GGA-PBE predicts that the (110) surface of CrSi2 (space group I4/mmm) (6.5 Å film) (remark: doubtful: it includes the strain energy of another functional's geometry) has a surface energy γ of 1.98 J m⁻².